Calculations on a substitutional chromium atom in diamond (C) (charge 0, spin 1, about Td symmetry, nucleus: C with 4 C at 1.54 to 1.56 Å, 2.96 Å from the atom with the most spin, mean of 12 alike) with r²SCAN on HSE06 geometries (remark: in a test radical the isotropic part was over 25% off the all-electron value) yield an A_iso(¹³C) of -0.96 MHz and a b(¹³C) (where A∥ = a + 2b) of 0.79 MHz. With r²SCAN on HSE06 geometries, we obtain for Si on C's site in 3C-SiC [F-43m] (3C polytype, charge +1, spin 1/2, about Cs symmetry, nucleus: C with 4 Si at 1.88 to 1.89 Å, 3.12 Å from the atom with the most spin) (remark: in a test radical the isotropic part was over 25% off the all-electron value) an A_iso(¹³C) of 6.94 MHz and a b(¹³C) (where A∥ = a + 2b) of 4.10 MHz. With r²SCAN on HSE06 geometries, we obtain for a complex of a carbon dopant on a nitrogen site and a titanium dopant on an aluminum site in AlN (charge +1, spin 1/2, about C3v symmetry, nucleus: C with 1 Ti at 1.97 Å and 3 Al at 1.98 Å, part of the defect and with the most spin) (remark: in a test radical the isotropic part was over 25% off the all-electron value) an A_iso(¹³C) of 82.9 MHz and a b(¹³C) (where A∥ = a + 2b) of 57.2 MHz. With DD-PBE0 on HSE06 geometries, we obtain for a complex of a carbon dopant on a boron site and a boron vacancy in h-BN (at the measured lattice, charge 0, spin 1, about Cs symmetry, nucleus: C with 3 N at 1.30 to 1.40 Å, part of the defect, 3.97 Å from the atom with the most spin) (remark: not fully relaxed) an A_iso(¹³C) of -0.93 MHz, a b(¹³C) (where A∥ = a + 2b) of 1.28 MHz and a Voronoi spin population of the atom of -0.006 electrons. Calculations on a complex of a carbon dopant on a nitrogen site and a silicon-on-nitrogen antisite in β-Si3N4 [P6_3/m] (charge +1, spin 1/2, on the N site with 3 Si at a mean 1.73 Å and the N site with 3 Si at a mean 1.73 Å, about C1 symmetry, nucleus: C with 4 Si at 1.86 to 1.88 Å, part of the defect, 1.88 Å from the atom with the most spin) with PBEsol on HSE06 geometries (remark: this charge is never the stable one) yield an A_iso(¹³C) of -3.16 MHz, a b(¹³C) (where A∥ = a + 2b) of 0.80 MHz and a Voronoi spin population of the atom of 0.004 electrons.